transition-state theory on optB88-vdW//r²SCAN+rVV10 predicts that WF6 adsorbed on bare Mo(110) surface (1.12 nm² cell) (remark: not checked against measurements; the adsorbed molecule has a nearly broken bond) has a kB T² d ln k_des/dT for molecular desorption at 250 °C of 2.26 eV, a log10 of the rate constant for non-dissociative desorption in s⁻¹ at 150 °C of -10.4, a log10 of the rate constant for non-dissociative desorption in s⁻¹ at 250 °C of -5.2, a log10 of the rate constant for non-dissociative desorption in s⁻¹ at 350 °C of -1.7 and a log10 of the rate constant for non-dissociative desorption in s⁻¹ at 450 °C of 0.8.